Computed values

formula  space group  theory  result
orthorhombic rhodium ruthenium oxide RhRu2O6  #65  r2SCAN  heat of formation -1.14 eV atom⁻¹
chalcopyrite lithium aluminum telluride  -  AFQMC on cohesion (against r2SCAN+rVV10)  ΔE_coh (AFQMC − DFT) -0.04 eV atom⁻¹
tetragonal Th3IrO4H5  #127  HSE06  calculated E_gap 0.82 eV
rhombohedral magnesium zinc iron oxide MgZn4Fe2O8  #160  r2SCAN+U  modulus of elasticity in shear 42 GPa; Young modulus 114 GPa